First-principles data

r2SCAN meta-GGA gives Mg2NbRh4In [P4/mmm] (remark: doubtful: the average over energy may be far from the value at the Fermi level itself, and can even change the other way) a D(E) averaged from about 0.2 eV below to about 0.2 eV above EF of 0.261 states/eV per atom. HSE06 hybrid DFT gives Hf3Ti2In [No. 65] (at 1.5 gigapascals) a D(E) averaged from about 0.2 eV below to about 0.2 eV above EF of 0.755 states/eV per atom. HSE06 hybrid DFT gives CuO [P42/mmc] (on the lattice of AgO) a D(E) averaged from about 0.2 eV below to about 0.2 eV above EF of 0.417 states/eV per atom and a mean Fermi velocity ⟨vF⟩ of 3.835 10⁵ m/s. rev-vdW-DF2 gives moncheite (PtTe2) (biaxial ε∥ = -0.8%, (0001) plane) a D(E) averaged from about 0.2 eV below to about 0.2 eV above EF of 0.428 states/eV per atom, a mean Fermi velocity ⟨vF⟩ of 5.203 10⁵ m/s, an energy difference ΔE with respect to the unstrained lattice of 1.505 meV/atom and an average in-plane stress (tensile positive) of -1.154 GPa. r2SCAN+D3(BJ) predicts that TaZr2S5Se [No. 156] has a D(E) averaged from about 0.2 eV below to about 0.2 eV above EF of 0.331 states/eV per atom, a polycrystalline shear modulus in the Voigt-Reuss-Hill approximation of 24.47 GPa, a VRH Young's modulus of 62.02 GPa, an elastic tensor component C11 of 159.7 GPa, an elastic tensor component C12 of 58.50 GPa and an elastic tensor component C13 of 7.20 GPa. OFR2 predicts that La2Ni3P4 [P-4m2] has a D(E) averaged from about 0.2 eV below to about 0.2 eV above EF of 0.408 states/eV per atom. WC predicts that Zr2MoAg [No. 123] has a D(E) averaged from about 0.2 eV below to about 0.2 eV above EF of 0.875 states/eV per atom and a mean Fermi velocity ⟨vF⟩ of 3.712 10⁵ m/s. DFT (PBEsol) gives HfTiTa4 [No. 216] (lattice parameters set to HfZrTa4 values) a D(E) averaged from about 0.2 eV below to about 0.2 eV above EF of 2.360 states/eV per atom, a ħω_p (directional average) of 4.081 eV and a (ρλ)_avg over directions of 7.104 10⁻¹⁶ Ω m². HSE06 hybrid DFT predicts that PtCu2Al2 [Cm] has a D(E) averaged from about 0.2 eV below to about 0.2 eV above EF of 0.215 states/eV per atom. DFT (PBEsol) predicts that YScSe2 [No. 123] has a D(E) averaged from about 0.2 eV below to about 0.2 eV above EF of 0.558 states/eV per atom, a mean Fermi velocity ⟨vF⟩ of 6.745 10⁵ m/s, a polycrystalline shear modulus in the Voigt-Reuss-Hill approximation of 37.61 GPa, a VRH Young's modulus of 98.74 GPa, an elastic tensor component C11 of 138.6 GPa and an elastic tensor component C12 of 103.9 GPa. vdW-DF3-opt1 predicts that TaVMn [No. 74] has a D(E) averaged from about 0.2 eV below to about 0.2 eV above EF of 1.052 states/eV per atom. rMS-RPBEl gives Ga2NAs [No. 156] (biaxial ε∥ = +1%, (0001) plane) a D(E) averaged from about 0.2 eV below to about 0.2 eV above EF of 0.138 states/eV per atom, an energy difference ΔE with respect to the unstrained lattice of 1.678 meV/atom and an average in-plane stress (tensile positive) of 1.482 GPa. DFT-LDA gives TiPt6Pd [No. 123] (biaxial ε∥ = +2%, (001) plane) a D(E) averaged from about 0.2 eV below to about 0.2 eV above EF of 0.985 states/eV per atom. revTPSS predicts that η-Hf3N2 [R-3m] (at 4.5 GPa) has a D(E) averaged from about 0.2 eV below to about 0.2 eV above EF of 0.307 states/eV per atom. DFT-LDA gives LaGe5 [Immm] (+2.25% biaxial strain in the (100) plane) a D(E) averaged from about 0.2 eV below to about 0.2 eV above EF of 0.411 states/eV per atom, an energy difference ΔE with respect to the unstrained lattice of 9.065 meV/atom and an average in-plane stress (tensile positive) of 3.102 GPa. TM predicts that AuCd [No. 123] has a D(E) averaged from about 0.2 eV below to about 0.2 eV above EF of 0.246 states/eV per atom and a mean Fermi velocity ⟨vF⟩ of 15.18 10⁵ m/s. vdW-DF-cx predicts that ScHfAl4 [No. 216] has a D(E) averaged from about 0.2 eV below to about 0.2 eV above EF of 0.347 states/eV per atom, a polycrystalline shear modulus in the Voigt-Reuss-Hill approximation of 89.36 GPa, a VRH Young's modulus of 209.9 GPa, an elastic tensor component C11 of 238.4 GPa, an elastic tensor component C12 of 42.15 GPa and an elastic tensor component C44 of 83.96 GPa. r2SCAN meta-GGA predicts that cubic TiAl3 (+0.5% uniaxial strain parallel to [110]) has a D(E) averaged from about 0.2 eV below to about 0.2 eV above EF of 0.553 states/eV per atom, a mean Fermi velocity ⟨vF⟩ of 5.398 10⁵ m/s, an energy difference ΔE with respect to the unstrained lattice of 0.252 meV/atom and a uniaxial stress (+ tensile, − compressive) of 0.999 GPa. WC predicts that ScZrCoZn [No. 99] has a D(E) averaged from about 0.2 eV below to about 0.2 eV above EF of 0.775 states/eV per atom, a mean Fermi velocity ⟨vF⟩ of 2.600 10⁵ m/s, a spin polarisation near the Fermi level of 0.91 % and a maximum site-projected spin moment of 0.817 μ_B. HSE06 hybrid DFT predicts that BaPdGe3 [No. 107] (-3% uniaxial strain parallel to [110]) has a D(E) averaged from about 0.2 eV below to about 0.2 eV above EF of 0.310 states/eV per atom, an energy difference ΔE with respect to the unstrained lattice of 6.940 meV/atom and a uniaxial stress (+ tensile, − compressive) of -3.281 GPa. r2SCAN meta-GGA predicts that WPd2 [No. 71] has a D(E) averaged from about 0.2 eV below to about 0.2 eV above EF of 0.539 states/eV per atom, a mean Fermi velocity ⟨vF⟩ of 5.222 10⁵ m/s, a polycrystalline shear modulus in the Voigt-Reuss-Hill approximation of 113.2 GPa, a VRH Young's modulus of 296.9 GPa, a νH of 0.311 and a polycrystalline longitudinal sound velocity of 5.295 km/s. WC+SOC predicts that TiNbMo2 [Fm-3m] has a D(E) averaged from about 0.2 eV below to about 0.2 eV above EF of 1.091 states/eV per atom and a mean Fermi velocity ⟨vF⟩ of 5.070 10⁵ m/s. HSE06 hybrid DFT predicts that CaCu4As2 [No. 166] (shear strain of +2.25% between the [0001] and [1-100] directions) has a D(E) averaged from about 0.2 eV below to about 0.2 eV above EF of 0.114 states/eV per atom, an energy difference ΔE with respect to the unstrained lattice of 0.512 meV/atom and a shear stress of 0.477 GPa. r2SCAN meta-GGA predicts that CdNbNi2 [No. 123] has a D(E) averaged from about 0.2 eV below to about 0.2 eV above EF of 0.692 states/eV per atom. rVV10 predicts that ZrTiSnTe6 [No. 156] has a D(E) averaged from about 0.2 eV below to about 0.2 eV above EF of 0.517 states/eV per atom, a polycrystalline shear modulus in the Voigt-Reuss-Hill approximation of 12.28 GPa, a VRH Young's modulus of 32.50 GPa, an elastic tensor component C11 of 65.45 GPa, an elastic tensor component C12 of 22.26 GPa and an elastic tensor component C13 of 18.30 GPa. DFT-LDA predicts that HfNb2Au [No. 123] has a D(E) averaged from about 0.2 eV below to about 0.2 eV above EF of 0.814 states/eV per atom. DFT (PBEsol) predicts that La2ZrScGe2 [No. 71] has a D(E) averaged from about 0.2 eV below to about 0.2 eV above EF of 1.361 states/eV per atom. HSE06 hybrid DFT gives Cu3Si [No. 139] a D(E) averaged from about 0.2 eV below to about 0.2 eV above EF of 0.193 states/eV per atom and a mean Fermi velocity ⟨vF⟩ of 10.73 10⁵ m/s. DFT (PBEsol) predicts that ScPtCd [No. 107] (lattice parameters set to ScPtAu values) has a D(E) averaged from about 0.2 eV below to about 0.2 eV above EF of 0.322 states/eV per atom, a mean Fermi velocity ⟨vF⟩ of 5.319 10⁵ m/s, a ħω_p (directional average) of 3.901 eV, a free-carrier plasma energy in the ab plane of 4.429 eV, an intraband plasma frequency ωp (E ∥ c) of 2.533 eV and a (ρλ)_avg over directions of 19.04 10⁻¹⁶ Ω m². mBEEF gives IrB [No. 194] a D(E) averaged from about 0.2 eV below to about 0.2 eV above EF of 0.137 states/eV per atom. DFT-LDA predicts that MgLaCu2 [Fm-3m] (+1.2% biaxial strain in the (111) plane) has a D(E) averaged from about 0.2 eV below to about 0.2 eV above EF of 0.735 states/eV per atom, a mean Fermi velocity ⟨vF⟩ of 4.154 10⁵ m/s and an average in-plane stress (tensile positive) of 0.531 GPa. DFT (PBEsol) predicts that CoNi3Pd2 [No. 156] (lattice parameters set to CoNi3Cu2 values) has a D(E) averaged from about 0.2 eV below to about 0.2 eV above EF of 1.204 states/eV per atom, a spin polarisation near the Fermi level of -56.48 % and a maximum site-projected spin moment of 1.659 μ_B.